Task: estimate the DFT-LDA result for ScAlO3 (Pm-3m, No. 221).
Answer: harmonic mean of the directional hole effective masses 0.623 m₀

Q: What does r²SCAN give for ZrSiC2 (Cm, No. 8) (pressure: 6 GPa)?
A: The harmonic mean of the directional hole effective masses is 1.657 m₀.

Task: estimate the DFT-LDA result for AlBN2 (P3m1, No. 156) (biaxially strained by +2% in the (0001) plane, cell otherwise fixed).
Answer: harmonic mean of the directional hole effective masses 0.814 m₀

Q: What does GGA-PBEsol give for CaPbTi2O6 (Pmm2) (remark: doubtful)?
A: The harmonic mean of the directional hole effective masses is 1.385 m₀.

Task: estimate the PW91 result for HfPtSi (F-43m).
Answer: harmonic mean of the directional hole effective masses 0.415 m₀

Q: What does GGA-PBE give for Ba2SbTaO6 (R-3) (remark: doubtful)?
A: The harmonic mean of the directional hole effective masses is 0.344 m₀.

Task: estimate the GGA-PBEsol result for ordered Sn0.25Si0.75C (P-43m, No. 215).
Answer: harmonic mean of the directional hole effective masses 0.592 m₀

Q: What does rev-vdW-DF2 give for SnMgS2 (P4mm, No. 99)?
A: The harmonic mean of the directional hole effective masses is 0.730 m₀.

Task: estimate the GGA-PBEsol result for ordered Cd0.25Zn0.75Te (P3m1, No. 156) ((0001) plane strained biaxially by +1.2%).
Answer: harmonic mean of the directional hole effective masses 0.218 m₀, E_strain 2.191 meV atom⁻¹ and mean in-plane normal stress in the tension-positive convention 1.076 GPa

Q: What does GGA-PBEsol give for ordered Sc0.75In0.25N (R-3m, No. 166) (biaxially strained by -3% in the (0001) plane, cell otherwise fixed)?
A: The harmonic mean of the directional hole effective masses is 0.381 m₀, the E_strain is 36.98 meV atom⁻¹ and the mean in-plane normal stress in the tension-positive convention is -17.92 GPa.

Task: estimate the GGA-PBE result for NaHZr2O5 (Cm, No. 8).
Answer: harmonic mean of the directional hole effective masses 1.593 m₀

Q: What does GGA-PBE give for Pb4Mg2S5Se (P3m1, No. 156)?
A: The harmonic mean of the directional hole effective masses is 1.247 m₀.